Calculated properties

| Compound | Case | Method | Remark | Hf 4f7/2 BE (vs. E_vac of the adsorbate-free surface, one-point calibration to experiment) [eV] |
|---|---|---|---|---|
| surface-fluorinated (-111)-oriented monoclinic HfO2 (fluorine areal density 18.3 nm⁻²) | surface Hf atom (bonded to 3 O and 4 F, and to C of the adsorbate; 2.2 Å below the adsorbate-free surface's top heavy atom) beside intact adsorbed InMe3, coverage 0.76 per nm² | r²SCAN ΔSCF on r²SCAN+rVV10 geometries | its lab check passed, but had no case like this; the surface is metastable, as it has a lower form; partly dissociated, with a bond stretched by over 18%; its calibration, in a metal, may not carry over; at best metastable, as a reacted form is lower; a bond of the surface opens; less sure for a transition metal in a compound | 24.27 |